DFT results

With r2SCAN+rVV10, we obtain for C15 Laves phase BaRh<sub>2</sub> a highest magnetic moment on any atom of 0.28 μ_B, a saturation magnetization of 0.10 T, a magnitude of the spin polarization at the Fermi level of 33 % and an energy advantage of parallel spin alignment over the best alternative arrangement of 9 meV per magnetic atom. With Boltzmann equation in r2SCAN, we obtain for Ba3 Nb2 O7 (space group I4/mmm) (remark: without scattering by electrons; metallic, and in good metals electrons carry most of the heat; the lattice part leaves out scattering by electrons, so may be too high) a Wiedemann–Franz estimate of the electron thermal conductivity in r2SCAN at 300 K of 36.00 W m-1 K-1, a ratio of maximum to minimum directional lattice thermal conductivity at 300 K from the Boltzmann transport equation with the r2SCAN functional of 2.02, a lattice thermal conductivity along the least conductive direction at 300 K (BTE, r2SCAN) of 3.51 W m-1 K-1 and a Tr(κ<sub>L</sub>)/3 (r2SCAN, T = 300 K) of 5.9 W m-1 K-1. With r2SCAN, with independent particles, we obtain for Au6 In1 Li2 (space group P4<sub>2</sub>/mnm) a 365 nm k value of the film of 2.24 and an optical constant n of the film at a wavelength of 365 nm of 1.56. Calculations on Ca3MoO6 (space group R-3) with HSE06 hybrid DFT yield an average volume per atom of 13.8 Å^3/atom. Calculations on stannite-type Cu<sub>2</sub>MnSnS<sub>4</sub> with r2SCAN meta-GGA yield a density of 4.38 g cm⁻³, an energy relative to competing phases of 8 meV per atom and an energy of cohesion of 3.85 eV/atom. Experimentally, it has a density of 4.38 g/cm³ (tetragonal). With r2SCAN meta-GGA, we obtain for Nb1 Ni1 O4 (space group I4<sub>1</sub>md) an enthalpy of formation of -2.08 eV/atom. With r2SCAN, with independent particles, we obtain for Bi1 O12 Pm6 (space group R-3) a 365 nm k value of the film of 0.34 and an optical constant n of the film at a wavelength of 365 nm of 2.17. Calculations on Hf2 Sb3 Te1 (space group Cm) with r2SCAN+rVV10, for the best-conducting or the mean polarisation (remark: above a zero of ε1 at 0.67 eV that is too damped to count) yield a lowest plasmon energy ħω_p (highest-conductivity or averaged polarization) of 17.63 eV. Calculations on Lu5 Ni1 Pb3 (space group P6<sub>3</sub>/mcm) with r2SCAN, intrinsic part, bands filled at 300 K yield a r2SCAN spin Hall conductivity with spin polarization parallel to the spin current of 186 ħ/e S/cm and a spin-Hall conductivity (SHC) at the r²SCAN level of -365 ħ/e S/cm. Calculations on ZrSnO4 (space group P2/c) with HSE06 hybrid DFT yield a theoretical direct gap E<sub>g</sub>^dir of 5.47 eV and a theoretical E<sub>g</sub>^SOC of 5.30 eV. Calculations on Al1 V2 (space group Fmmm) with r2SCAN meta-GGA yield an average volume per atom of 13.9 Å^3/atom. Calculations on a (-112) slab of ordered Hf<sub>0.25</sub>Ti<sub>0.75</sub>O<sub>2</sub> (space group P-1) with r2SCAN meta-GGA yield a surface formation energy of 1.05 J m⁻².